First-principles data

Calculations on ZrPtGe [F-43m] with r2SCAN meta-GGA yield a largest Pockels coefficient of 1.24 pm/V, a largest n3r of 77.9 pm/V, a largest n3r over the permittivity along the field of 4.00 pm/V and a refractive index of 3.98.
Calculations on TaIrGe [F-43m] with r2SCAN meta-GGA yield a largest Pockels coefficient of 1.29 pm/V, a largest n3r of 86.0 pm/V, a largest n3r over the permittivity along the field of 3.58 pm/V and a refractive index of 4.056.
With r2SCAN meta-GGA, we obtain for Sr2P6O17 [P2_1] a largest Pockels coefficient of 1.59 pm/V, a largest n3r of 6.30 pm/V and a largest n3r over the permittivity along the field of 0.89 pm/V.
Calculations on IrSbTe [P213] with r2SCAN meta-GGA yield a largest Pockels coefficient of 0.50 pm/V, a largest n3r of 37.5 pm/V, a largest n3r over the permittivity along the field of 1.61 pm/V and a refractive index of 4.221.